| Compound | Case | Theory | Remark | Binding energy Eb of the silicon 2p3/2 level with respect to the vacuum level of the surface without adsorbates (calibrated to one measured line) [eV] | ΔBE(Si 2p3/2) vs. the substrate peak [eV] | Si 2p3/2 initial-state shift vs. the substrate line [eV] | Final-state component of the Si 2p3/2 CLS (referenced to the substrate line) [eV] |
|---|---|---|---|---|---|---|---|
| bare Si(100) p(2×2) surface with tilted dimers | surface Si atom (bonded to 3 Si, and to Cl of the adsorbate; 0.3 Å below the adsorbate-free surface's top heavy atom) beside reacted SiHCl3 (split into Cl2HSi (on Si) and Cl (on Si)), adsorbed at a surface density of 0.85 × 10¹⁴ per cm² | r²SCAN ΔSCF on r²SCAN+rVV10 geometries | its lab check passed, but had no case like this; other products may be lower | 105.11 | 0.87 | 0.66 | 0.21 |